{"compound": "monoclinic ZrMoO₄", "space_group": "P2₁", "method": "r2SCAN+rVV10", "density of states within about 0.4 eV of the Fermi energy [states/eV per atom]": 0.386}
{"compound": "Ba4Bi3", "space_group": "I-43d", "system": "-1.5% biaxial strain in the (111) plane", "method": "r2SCAN", "remark": "doubtful", "density of states within about 0.4 eV of the Fermi energy [states/eV per atom]": 0.621}